formula; symmetry; system; functional; remark; electron effective mass m* [m_0]
rhombohedral GeTiO3; #148; -; DFT-PBEsol; -; 1.41
tetragonal Sc2TaVO8; #82; +1.5% isotropic strain within the (001) plane; r²SCAN+rVV10; doubtful; 3.59
ordered In0.75Ga0.25Se; -; two-dimensional structure, uniaxial strain of +1.2% in the sheet plane, transverse to the shortest primitive vector; DFT-PBE; -; 0.17
orthorhombic Pb4SSe2Te; #25; -1.5% isotropic strain within the (001) plane; rev-vdW-DF2; doubtful: the gap is so narrow that the bands may be inverted; 0.59
InAlP2; P3m1; +1% uniaxial strain along [1-100]; DFT-PBEsol; -; 0.38
monoclinic CdAl2Se2Te2; #5; +3% isotropic strain within the (001) plane; DFT-PBEsol; -; 0.17
Cr2GeO4F2; Pnma; -; DFT-r2SCAN; not the ground state; 1.43
Ba2ZrTiO6; Fm-3m; +1.5% biaxial strain in the (001) plane, other dimensions held; SCAN; -; 0.69